Computed values

Pd2Pt2In (C2/m)
functional: r²SCAN
formation energy per atom: -0.4 eV per atom

CsRbCo$_{2}$O$_{4}$ (I$\bar{4}$)
functional: r²SCAN+U
magnetic moment: 0.0 Bohr magnetons per atom

Sr in 6 nm of Ga18In18N36
functional: VASP (HSE06 on PBE+U geometries)
E$_{t}$ − E$_{v}$: 0.8182 eV
electron capture barrier: 0.0597 eV
log10 of the Shockley–Read–Hall lifetime: -9.32 s
log₁₀ of the internal quantum efficiency η$_{i}$ at J = 10 A/cm²: -2.20 %

ZrPdAu (Pnma)
functional: r²SCAN
crystal density: 12.18 g/cm^3
ΔE vs. competing phases: 10 meV per atom
cohesive energy per atom: 5.19 eV per atom
electronic DOS g(E$_{F}$): 0.37 per eV per atom

protactinium carbide (Fm$\bar{3}$m)
functional: r²SCAN+rVV10
magnetic moment: 0.0 Bohr magnetons per atom

fourfold-coordinated F adjacent to Sn and Al in Y$_{2}$O$_{3}$ at Δμ(O) = −4 eV
functional: VASP (PBEsol, Makov-Payne)
E$_{rel}$ (first electron): 1.56 eV
optical depth of the first trapped electron: 2.92 eV
effective correlation energy U: -1.11 eV

Tl$_{2}$HfS$_{3}$ (P2$_{1}$/m)
functional: r²SCAN+rVV10
formation energy per atom: -1.2 eV per atom

LaPtCuSn$_{2}$ (101) surface (P4/nmm)
functional: r²SCAN
r²SCAN adsorption energy of C: 3.02 eV
DFT-r2SCAN CH$_{3}$ adsorption energy: 0.50 eV
atomic carbon adsorption energy minus CH$_{3}$ adsorption energy from the r²SCAN meta-GGA: 2.52 eV